Calculated properties

Ce2O2S (P-3m1) | r2SCAN | volume magnetization μ0M 0.25 T
La3PdSi3 (Imm2) | r2SCAN | volume magnetization μ0M 0.044 T | DOS spin polarization at EF 20 %